wadeite-type TiTl2Si3O9 was studied in r²SCAN, where its shear modulus equals 49 GPa and its Young's modulus equals 123 GPa.
Within r²SCAN, the lutetium hafnium beryllium germanide LuHf2Be2Ge2 (space group Immm, orthorhombic) is found to have a shear modulus of 94 GPa and a Young's modulus of 226 GPa.